Simulation summary

YAgAs [P63/mmc] | MACE-MPA-0 (machine-learned potential) | lowest ω_opt(Γ) (< 0 if imaginary): -38.34 cm^-1